Computed values

crystal & theory & remark & result \\
\hline
the reaction SiH2Br* → SiH2* + Br* on Si-terminated ZrSi2(021) (axes c < a < b) & harmonic transition-state theory on r²SCAN+rVV10//rev-vdW-DF2 & the same calculation in rev-vdW-DF2 missed its lab check on barriers & log10 of the forward rate constant in s⁻¹ (200 °C) 8.3; log10 of the forward rate constant in s⁻¹ (300 °C) 9.1; log10 of the forward rate constant in s⁻¹ (400 °C) 9.6; log10 of the backward rate constant in s⁻¹ (300 °C, per site at unit coverages) 2.1 \\
the reaction SiCl3CH2CHCH2* → CH2CHCH2* + SiCl3* on Si-terminated IrSi(011) (axes b < a < c) & harmonic transition-state theory on rev-vdW-DF2 & this method missed its lab check on barriers & log10 of the forward rate constant in s⁻¹ (200 °C) -0.6; log10 of the forward rate constant in s⁻¹ (300 °C) 1.9; log10 of the forward rate constant in s⁻¹ (400 °C) 3.7; log10 of the backward rate constant in s⁻¹ (300 °C, per site at unit coverages) -8.7; log10 of the reaction probability per collision from the gas (300 °C) -6.3 \\
conversion of the ring species cyclo[C(CH$_{2}$CH$_{3}$)CH$_{2}$CH$_{2}$CH$_{2}$CH$_{2}$]* to cyclo[C(CH$_{2}$CH$_{3}$)CH$_{2}$CH$_{2}$CH$_{2}$CH]* with release of H* onto Ru(10$\bar{1}$1) & harmonic transition-state theory on rev-vdW-DF2 & this method missed its lab check on barriers & log10 of the forward rate constant in s⁻¹ (200 °C) 13.0; log10 of the forward rate constant in s⁻¹ (300 °C) 13.1; log10 of the forward rate constant in s⁻¹ (400 °C) 13.1; log10 of the backward rate constant in s⁻¹ (300 °C, per site at unit coverages) 5.9 \\
O loss from CO$_{2}$* to give CO* and O* on the N-terminated (10$\bar{1}$1) facet of epsilon-TaN & harmonic transition-state theory on optB88-vdW//rev-vdW-DF2 & the same calculation in rev-vdW-DF2 missed its lab check on barriers & log10 of the forward rate constant in s⁻¹ (200 °C) 12.3; log10 of the forward rate constant in s⁻¹ (300 °C) 12.5; log10 of the forward rate constant in s⁻¹ (400 °C) 12.6; log10 of the backward rate constant in s⁻¹ (300 °C, per site at unit coverages) 3.6; log10 of the reaction probability per collision from the gas (300 °C) 0.0 \\
Langmuir–Hinshelwood step SiCH3* + H* → CH4* + Si* on Co/Si-terminated CoSi(100) & harmonic transition-state theory on optB88-vdW//rev-vdW-DF2 & the same calculation in rev-vdW-DF2 missed its lab check on barriers & log10 of the forward rate constant in s⁻¹ (200 °C, per site at unit coverages) -3.8; log10 of the forward rate constant in s⁻¹ (300 °C, per site at unit coverages) -0.8; log10 of the forward rate constant in s⁻¹ (400 °C, per site at unit coverages) 1.4; log10 of the backward rate constant in s⁻¹ (300 °C, per site at unit coverages) -1.9 \\
TiSi$_{2}$(131) surface step SiH$_{3}$F(ad) → SiH$_{2}$F(ad) + H(ad) (Strukturbericht C54, Si/Ti-terminated, cell edges a < b < c) & harmonic transition-state theory on optB88-vdW//rev-vdW-DF2 & the same calculation in rev-vdW-DF2 missed its lab check on barriers & log10 of the forward rate constant in s⁻¹ (200 °C) 12.5; log10 of the forward rate constant in s⁻¹ (300 °C) 12.6; log10 of the forward rate constant in s⁻¹ (400 °C) 12.7; log10 of the backward rate constant in s⁻¹ (300 °C, per site at unit coverages) 8.4; log10 of the reaction probability per collision from the gas (300 °C) 0.0 \\
dissociation of adsorbed CH$_{3}$OH into CH$_{2}$OH* and H* on Si-terminated NbSi$_{2}$(10$\bar{1}$2) & harmonic transition-state theory on optB88-vdW//rev-vdW-DF2 & the same calculation in rev-vdW-DF2 missed its lab check on barriers & log10 of the forward rate constant in s⁻¹ (200 °C) 0.0; log10 of the forward rate constant in s⁻¹ (300 °C) 2.2; log10 of the forward rate constant in s⁻¹ (400 °C) 3.7; log10 of the backward rate constant in s⁻¹ (300 °C, per site at unit coverages) -0.5; log10 of the reaction probability per collision from the gas (300 °C) -9.0 \\
conversion of the ring species cyclo[CCCH$_{2}$CH$_{2}$CCHCH$_{2}$CH]* to cyclo[CCCH$_{2}$CHCCHCH$_{2}$CH]* with release of H* onto Ir(111) & harmonic transition-state theory on RPBE//rev-vdW-DF2 & - & log10 of the forward rate constant in s⁻¹ (200 °C) 5.4; log10 of the forward rate constant in s⁻¹ (300 °C) 6.7; log10 of the forward rate constant in s⁻¹ (400 °C) 7.7; log10 of the backward rate constant in s⁻¹ (300 °C, per site at unit coverages) 7.1 \\
AlCl2* + CoCl2* → AlCl3* + CoCl* step on the (110) surface of CoAl with mixed Al/Co termination & harmonic transition-state theory on rev-vdW-DF2 & this method missed its lab check on barriers; the program warned about an electronic state; only an estimate, as no saddle converged & log10 of the forward rate constant in s⁻¹ (200 °C, per site at unit coverages) 11.1; log10 of the forward rate constant in s⁻¹ (300 °C, per site at unit coverages) 11.4; log10 of the forward rate constant in s⁻¹ (400 °C, per site at unit coverages) 11.6; log10 of the backward rate constant in s⁻¹ (300 °C, per site at unit coverages) 9.7 \\
CNH$_{2}$* → NH$_{2}$* + C* on Al-terminated Al$_{3}$Ta(110) & harmonic transition-state theory on RPBE//rev-vdW-DF2 & - & log10 of the forward rate constant in s⁻¹ (200 °C) 5.2; log10 of the forward rate constant in s⁻¹ (300 °C) 6.6; log10 of the forward rate constant in s⁻¹ (400 °C) 7.6 \\
dissociation step *CH$_{2}$OH → *CH$_{2}$ + *OH on the (0001) facet of Co & harmonic transition-state theory on rev-vdW-DF2 & this method missed its lab check on barriers & log10 of the forward rate constant in s⁻¹ (200 °C) 8.3; log10 of the forward rate constant in s⁻¹ (300 °C) 9.2; log10 of the forward rate constant in s⁻¹ (400 °C) 9.8; log10 of the backward rate constant in s⁻¹ (300 °C, per site at unit coverages) 0.5 \\
dissociation step *CH$_{3}$CH$_{2}$C(O)CCHCCHCH → *CH$_{3}$CH$_{2}$C(O)CCHC + *C$_{2}$H$_{2}$ on the (110) facet of Mo & harmonic transition-state theory on RPBE//rev-vdW-DF2 & the barrier may be too low, as DFT didn't follow the whole path & log10 of the forward rate constant in s⁻¹ (200 °C) 6.0; log10 of the forward rate constant in s⁻¹ (300 °C) 7.3; log10 of the forward rate constant in s⁻¹ (400 °C) 8.2; log10 of the backward rate constant in s⁻¹ (300 °C, per site at unit coverages) 1.5 \\
RhH(CO)$_{3}$* → Rh(CO)$_{3}$* + H* on Rh(111) & harmonic transition-state theory on rev-vdW-DF2 & this method missed its lab check on barriers & log10 of the forward rate constant in s⁻¹ (200 °C) 11.6; log10 of the forward rate constant in s⁻¹ (300 °C) 11.8; log10 of the forward rate constant in s⁻¹ (400 °C) 12.0; log10 of the backward rate constant in s⁻¹ (300 °C, per site at unit coverages) 9.1 \\
the reaction CH3N(CH2)CH2CH2N(CH3)CH3* → CH3N(CH3)CH2CH2NCH3* + CH2* on Ni/Si-terminated NiSi(111) & harmonic transition-state theory on optB88-vdW//rev-vdW-DF2 & the same calculation in rev-vdW-DF2 missed its lab check on barriers & log10 of the forward rate constant in s⁻¹ (200 °C) 6.2; log10 of the forward rate constant in s⁻¹ (300 °C) 7.5; log10 of the forward rate constant in s⁻¹ (400 °C) 8.4; log10 of the backward rate constant in s⁻¹ (300 °C, per site at unit coverages) -2.7 \\
the reaction Ti(NH2)I4* → Ti(HI)(NH)I3* on N/Ti-terminated TiN(100) & harmonic transition-state theory on optB88-vdW//rev-vdW-DF2 & the same calculation in rev-vdW-DF2 missed its lab check on barriers; further bonds break past the saddle & log10 of the forward rate constant in s⁻¹ (200 °C) 1.7; log10 of the forward rate constant in s⁻¹ (300 °C) 3.6; log10 of the forward rate constant in s⁻¹ (400 °C) 5.0; log10 of the backward rate constant in s⁻¹ (300 °C) 10.3 \\
reaction Ti(N(CH3)2)2Cl2* → Ti(N(CH3)2)Cl2* + N(CH3)2* on Al-terminated γ-TiAl(110) & harmonic transition-state theory on optB88-vdW//rev-vdW-DF2 & the same calculation in rev-vdW-DF2 missed its lab check on barriers & log10 of the forward rate constant in s⁻¹ (200 °C) 6.9; log10 of the forward rate constant in s⁻¹ (300 °C) 8.1; log10 of the forward rate constant in s⁻¹ (400 °C) 8.9; log10 of the backward rate constant in s⁻¹ (300 °C, per site at unit coverages) 6.6; log10 of the reaction probability per collision from the gas (300 °C) 0.0 \\